We ran PBEsol on diffusion of the Si<sub>W</sub>-V<sub>W</sub> complex in W (tungsten) (path: the lowest for long-range travel) (remark: this method missed its lab check) and found that its ΔV<sub>m</sub> (> 0 if the migration barrier rises under compression) is 0.0 Å³, its strain derivative of the migration barrier for biaxial strain in the (110) plane (tensile positive), minimum over orientations is -70 meV/%, its highest slope of migration energy vs. tensile biaxial strain in the (110) plane among hop orientations is 55 meV/%, its lowest (signed) strain coefficient of the migration energy among orientations, under uniaxial tension along [100] is -10 meV/% and its highest change in migration barrier per unit tensile strain over all orientations, uniaxial stress along [100] is 4 meV/%.
When the reaction pyrrole → C4H4N* + H* (by C-H scission, with the H going to the surface's N) on bare TiN(100) (1.16 nm² cell) is calculated with rev-vdW-DF2//r2SCAN+rVV10 (remark: r2SCAN+rVV10 missed its lab check on barriers; its electronic state is in doubt), the E<sub>TS</sub> − E<sub>IS</sub>, with the adsorbed state as initial state (IS) is 1.27 eV and the ΔE‡ relative to the separated reactants is 0.61 eV.
We ran rev-vdW-DF2//r2SCAN+rVV10 on the reaction [C4H9S]* + HfCl4 → Cl* + [C4H9S]HfCl3 at a full inhibitor layer of butanethiol (bound by BuSH + OH* → C4H9S* + H2O; 5.6 per nm²) on Cu<sub>2</sub>O(100) with 5.6 bridging OH/nm² (model of native copper oxide) (in-plane cell area 1.43 nm²) (remark: not checked against measurements; from a constrained structure, not a true saddle) and found that its ΔE‡ relative to the separated reactants is 3.70 eV and its E<sub>TS</sub> − E<sub>IS</sub>, with the adsorbed state as initial state (IS) is 3.98 eV.
When the reaction Ru(hfac)(CO)* → Ru(hfac)* + CO* on Ru(0001) (hfac: hexafluoroacetylacetonate) is calculated with optB88-vdW//rev-vdW-DF2 (remark: this method puts whole depositions too far uphill), the reaction energy with each species adsorbed separately is 0.05 eV.
We ran PBEsol on NiAl (Pm-3m) (under a constant hydrostatic pressure of 4 GPa, in tension along [100], other stresses relaxed, stress and strain counted from the hydrostatic state) (remark: not checked against measurements; in r2SCAN an instability sets in before the peak) and found that its theoretical tensile strength, taken at the first true-stress peak is 46.9 GPa and its ε<sub>eng</sub> at peak tensile stress is 60 %.
When bulk CsCl-type CoAl (stress-free) is calculated with r2SCAN+rVV10 (remark: not checked against measurements), the lattice constant a is 2.817 Å.
We ran HSE06 ΔSCF on r2SCAN+rVV10 geometries on a surface N atom (bonded to 2 H and Si, and to Al of the adsorbate; donating an H bond to N; level with the adsorbate-free surface's top heavy atom; one of 2 alike) beside the adsorbed product of the step N-H* + AlEt3 → N-AlEt2* + C2H6 on (0001) face of beta-Si<sub>3</sub>N<sub>4</sub> bearing 6.0 NH<sub>2</sub> and 6.0 NH species per square nanometre (adsorbed at an areal density of 0.67/nm²) (remark: its lab check passed, but had no case like this; the product may have lower forms) and found that its N 1s binding energy (referenced to the vacuum level of the adsorbate-free surface, calibrated to one measured line) is 402.49 eV and its N 1s chemical shift referenced to the substrate's own N 1s line is 2.06 eV.
When the reaction [C2H3O2]* + Mo(PhEt)2 → [C2H3O2]Mo(PhEt)* + PhEt (Mo(PhEt)2 = bis(ethylbenzene)molybdenum) at a full inhibitor layer of acetic acid (bound by AcOH + OH* → C2H3O2* + H2O; 5.4 per nm²) on OH-terminated amorphous Al<sub>2</sub>O<sub>3</sub> (7.2 OH nm⁻²) (in-plane cell area 1.11 nm²) is calculated with r2SCAN+rVV10 (remark: not checked against measurements; an unconfirmed saddle; one patch of a glass that a learned potential made; the reference layer relaxed to a lower form; the slab has a lower form), the ΔE‡ relative to the separated reactants is 0.63 eV and the E<sub>TS</sub> − E<sub>IS</sub>, with the adsorbed state as initial state (IS) is 1.42 eV.